* Au on Pd(100) at −2% strain, at 285 K and 0.01 ML/s: GGA-PBE activation barrier for downward interlayer transport 0.483 eV
* Pd(100) exposed to Ag at a flux of 15 ML/s at 355 K: VASP (PBE) activation barrier for downward interlayer transport 0.469 eV, log10 of the island density in cm⁻² 12.76, uncovered fraction of the seed surface after depositing 1 ML 17.0 %, fraction of atoms exchanged into the seed layer 0.0 %
* Al(100) homoepitaxy at 230 K and a deposition rate of 100 ML/s: GGA-PBE activation barrier for downward interlayer transport 0.416 eV
* Cu on Pd(100) at −2% strain, at 520 K and 100 ML/s: VASP (PBE) activation barrier for downward interlayer transport 0.490 eV, log10 of the island density in cm⁻² 12.78, uncovered fraction of the seed surface after depositing 1 ML 1.64 %, fraction of atoms exchanged into the seed layer 0.1 %
* Cu/Cu(100) at +2% strain, 355 K and 0.1 ML/s: GGA-PBE activation barrier for downward interlayer transport 0.601 eV
* Ag/Ag(100) at +2% strain, 285 K and 0.1 ML/s: VASP (PBE) activation barrier for downward interlayer transport 0.600 eV, log10 of the island density in cm⁻² 12.37, uncovered fraction of the seed surface after depositing 1 ML 30.4 %, fraction of atoms exchanged into the seed layer 0.0 %